[HSE06 (relaxed in HSE06)] O-site vacancy in an amorphous InGaZnO₄ model cooled at 3 K/ps (remark: a learned potential made the glass; not checked against measurements; the RPA puts such levels lower in energy; some of its traps are shallow in r2SCAN, and may ionise in a larger cell): sample-to-sample standard deviation of the ε(+2/0) charge transition level, each charge state at its most stable site = 0.18 eV